Simulation summary

optB88-vdW//rev-vdW-DF2 run on RhH(PF3)4 adsorbed on Rh(111) precovered with 5.1 P per nm², 1.57 nm² cell (remark: the same calculation in rev-vdW-DF2 missed its lab check on clean surfaces; it binds differently on the clean surface) finished: change in adsorption energy from the clean surface (positive if weaker) = 0.53 eV
DFT-HSE06 run on monoclinic HfO2, As_O, charge +2, spin 1/2, on the O site with 3 Hf at a mean 2.08 Å, about C1 symmetry, nucleus: O with 1 As at 1.91 Å and 3 Hf at 2.19 to 2.21 Å, 1.91 Å from the atom with the most spin (remark: this charge is never the stable one) finished: principal ¹⁷O hyperfine value (smallest in size) = -10.1 MHz, principal ¹⁷O hyperfine value (middle in size) = -12.4 MHz, principal ¹⁷O hyperfine value (largest in size) = -42.8 MHz, core-polarization part of the isotropic ¹⁷O hyperfine coupling = 7.29 MHz
DD-PBE0 run on O vacancy in amorphous In–Zn–O with a cation ratio In:Zn of 1:5, 150-atom cell, configuration 5, Fermi energy at the conduction band edge, ½O2 reference (remark: a learned potential made the glass; not checked against measurements; the highest saddle's energy is only estimated) finished: lowest formation energy plus long-range migration barrier (charge +2) = 4.22 eV
rev-vdW-DF2 run on Ru(CH2CHCHCH2)* dissociation to Ru(CH2CHCHCH)* + H* at the (10-15) surface of ruthenium (remark: this method puts whole depositions too far uphill) finished: reaction energy (each species adsorbed separately) = -0.27 eV